Calculated properties

| crystal | symmetry | case | method | cell volume per atom [Å³/atom] |
|---|---|---|---|---|
| ordered Sn$_{0.5}$Ge$_{0.5}$Se$_{0.25}$S$_{0.25}$Te$_{0.5}$ | Pm | biaxial ε$_{∥}$ = -1.5%, (001) plane | r2SCAN+rVV10 | 27 |